Crystal & Case & Method & Saddle-point distance R(Al···N) of the bond formed in the reaction [Å] & TS bond length of the scissile N-H bond [Å] & TS bond length of the scissile Al-Cl bond [Å] \\
\hline
(0001)-oriented beta-Si$_3$N$_4$ with surface concentrations of 6.0 NH$_2$/nm2 and 6.0 NH/nm2 & reaction Si-N-H* + AlCl3 → Si-N-AlCl2* + HCl (next cycle's ligand exchange; following N-H* + SiCl4 → N-SiCl3* + HCl and then N-SiCl3* + NH3 → N-SiCl2(NH2)* + HCl and then N-SiCl2(NH2)* + NH3 → N-SiCl(NH2)2* + HCl and then N-SiCl(NH2)2* + NH3 → N-Si(NH2)3* + HCl; the grafted Si is bonded to one NH of the surface), cell area 1.50 nm² & r2SCAN+rVV10 & 1.89 & 1.13 & 3.24 \\